Computed values

1. CsAgO<sub>2</sub> (#63): r²SCAN electric field gradient V<sub>zz</sub> at Cs 4.28 ×10²¹ V/m², Cs-site field-gradient asymmetry parameter 0.24, abs(C<sub>Q</sub>) for Cs 0.355 MHz, highest Cs NQR frequency 0.076 MHz, electric field gradient V<sub>zz</sub> at Ag 3.33 ×10²¹ V/m², Ag-site field-gradient asymmetry parameter 0.78
2. YNi<sub>2</sub>Al<sub>3</sub> (#191): r²SCAN electric field gradient V<sub>zz</sub> at Ni -1.62 ×10²¹ V/m², Ni-site field-gradient asymmetry parameter 0.41, abs(C<sub>Q</sub>) for Ni 6.33 MHz, highest Ni NQR frequency 3.26 MHz
3. GaSnO(BO<sub>3</sub>) (#62): r²SCAN electric field gradient V<sub>zz</sub> at B 2.51 ×10²¹ V/m², B-site field-gradient asymmetry parameter 0.10, abs(C<sub>Q</sub>) for B 2.47 MHz, highest B NQR frequency 1.24 MHz
4. SrGdAgS<sub>3</sub> (#12): r²SCAN electric field gradient V<sub>zz</sub> at Gd 1.72 ×10²¹ V/m², Gd-site field-gradient asymmetry parameter 0.82, abs(C<sub>Q</sub>) for Gd 52.7 MHz, highest Gd NQR frequency 29.1 MHz
5. AgIn2Te4 (I-4): r2SCAN+rVV10 electric field gradient V<sub>zz</sub> at Ag -0.51 ×10²¹ V/m², Ag-site field-gradient asymmetry parameter 0.00, electric field gradient V<sub>zz</sub> at Te -20.9 ×10²¹ V/m², Te-site field-gradient asymmetry parameter 0.58
6. BaIn3Bi3 (R-3): r2SCAN+rVV10 electric field gradient V<sub>zz</sub> at Ba 0.29 ×10²¹ V/m², Ba-site field-gradient asymmetry parameter 0.00, abs(C<sub>Q</sub>) for Ba 1.68 MHz, highest Ba NQR frequency 0.838 MHz, electric field gradient V<sub>zz</sub> at In -6.09 ×10²¹ V/m², In-site field-gradient asymmetry parameter 0.68
7. CaLaBiO (P4/nmm): r2SCAN+rVV10 electric field gradient V<sub>zz</sub> at Ca -3.74 ×10²¹ V/m², Ca-site field-gradient asymmetry parameter 0.00, abs(C<sub>Q</sub>) for Ca 3.68 MHz, highest Ca NQR frequency 0.790 MHz, electric field gradient V<sub>zz</sub> at La 9.44 ×10²¹ V/m², La-site field-gradient asymmetry parameter 0.00
8. TlNdP<sub>2</sub>S<sub>7</sub> (#14): r2SCAN+rVV10 electric field gradient V<sub>zz</sub> at Tl 2.91 ×10²¹ V/m², Tl-site field-gradient asymmetry parameter 0.91
9. orthorhombic PtBaO2 (Cmcm): r²SCAN electric field gradient V<sub>zz</sub> at Ba -22.8 ×10²¹ V/m², Ba-site field-gradient asymmetry parameter 0.87, abs(C<sub>Q</sub>) for Ba 130 MHz, highest Ba NQR frequency 72.8 MHz, electric field gradient V<sub>zz</sub> at O -12.3 ×10²¹ V/m², O-site field-gradient asymmetry parameter 0.17
10. Na8PbSi6O18 (R-3m): r²SCAN electric field gradient V<sub>zz</sub> at Pb -6.87 ×10²¹ V/m², Pb-site field-gradient asymmetry parameter 0.00, electric field gradient V<sub>zz</sub> at Si -4.42 ×10²¹ V/m², Si-site field-gradient asymmetry parameter 0.54
11. Co<sub>2</sub>Fe<sub>3</sub>P<sub>6</sub>TeO<sub>24</sub> (#1): r2SCAN+U electric field gradient V<sub>zz</sub> at Te -6.13 ×10²¹ V/m², Te-site field-gradient asymmetry parameter 0.08
12. CaAu<sub>3</sub>Bi (#63): r²SCAN electric field gradient V<sub>zz</sub> at Ca 1.36 ×10²¹ V/m², Ca-site field-gradient asymmetry parameter 0.16, abs(C<sub>Q</sub>) for Ca 1.34 MHz, highest Ca NQR frequency 0.287 MHz, electric field gradient V<sub>zz</sub> at Bi 16.1 ×10²¹ V/m², Bi-site field-gradient asymmetry parameter 0.04